mBJ predicts that Al1 Ga3 In2 N6 (Pm) has a CBM effective mass of 0.19 mₑ.
PW91 predicts that F6 K1 Rb1 Zn2 (Fm-3m) has a CBM effective mass of 0.43 mₑ.
PBEsol predicts that Cd2 O6 Sn3 Zn1 (Cm) has a CBM effective mass of 0.19 mₑ.
PBEsol predicts that In2 Na10 S5 Se3 (P1) has a CBM effective mass of 0.24 mₑ.
LDA gives Cl7 F1 I3 Sb1 (P1) a CBM effective mass of 1.82 mₑ.
PBE gives Al1 Ga1 Se3 (Cc) a CBM effective mass of 0.19 mₑ.
GLLB-SC predicts that As1 Sc1 Se2 Te1 (R3m) has a CBM effective mass of 0.15 mₑ.
PBE predicts that O4 Si1 Sn1 (Pnc2) has a CBM effective mass of 0.28 mₑ.
LDA gives Sc2AlIn3N6 (C2/m) (remark: doubtful) a CBM effective mass of 0.57 mₑ.
r2SCAN gives Ge1 Hf1 O8 Si1 Zr1 (P2) a CBM effective mass of 0.80 mₑ.
r2SCAN predicts that Mg3Se2S (Cmc21) has a CBM effective mass of 0.23 mₑ.
PBEsol predicts that O3 Sn1 Zn1 (C2/m) has a CBM effective mass of 0.20 mₑ.
PBEsol predicts that La1 Nb2 O8 Y1 (C2) has a CBM effective mass of 1.25 mₑ.
AM05 predicts that Sc2GaAl2N5 (Imm2) has a CBM effective mass of 0.95 mₑ.
PW91 gives Ge2 O8 Si1 Sn1 (Imm2) a CBM effective mass of 0.25 mₑ.
BLYP gives PbCdSSe (R3m) (remark: doubtful) a CBM effective mass of 0.17 mₑ.
LDA predicts that Ge2 S1 Se1 (Pmc21) has a CBM effective mass of 0.24 mₑ.
WC gives Sc3GaBAlN6 (Cm) a CBM effective mass of 0.65 mₑ.
r²SCAN+rVV10 predicts that Bi2 Ge1 Te4 (R3m) (remark: doubtful) has a CBM effective mass of 0.34 mₑ.
LAK gives C1 Ge1 N8 Si2 Sn2 (Pm) a CBM effective mass of 0.34 mₑ.
AM05 gives Ga1 La1 O6 Sc2 (R3) (remark: doubtful) a CBM effective mass of 3.94 mₑ.
PBE gives AlInGa2P3As (Pm) a CBM effective mass of 0.11 mₑ.
r2SCAN gives As1 Cs1 H2 O4 (P21/m) a CBM effective mass of 0.51 mₑ.
rSCAN gives Al4AsP3 (P-43m) a CBM effective mass of 0.30 mₑ.
r2SCAN predicts that CdHgZnTe3 (Imm2) has a CBM effective mass of 0.06 mₑ.
PBEsol gives Ag1 Br1 Cl5 In1 Rb2 (I4mm) a CBM effective mass of 0.24 mₑ.
LDA gives Al2 O5 Zr1 (Cmcm) a CBM effective mass of 1.46 mₑ.
BLYP gives Bi2 Fe2 O12 Pb2 Ti1 Zr1 (C2) (remark: not the ground state) a CBM effective mass of 1.80 mₑ.
mBJ gives Mg1 O4 Sn1 Zn1 (Pmc21) a CBM effective mass of 0.38 mₑ.
PBE+D3(BJ) predicts that Cl6 Cs1 Rb1 Sr2 (Amm2) has a CBM effective mass of 0.42 mₑ.
r2SCAN predicts that NaLiCO3 (C2/m) has a CBM effective mass of 0.68 mₑ.
PBE+D3(BJ) predicts that a 2D sheet of skippenite (Bi2Se2Te) (3 ML) has a CBM effective mass of 0.09 mₑ.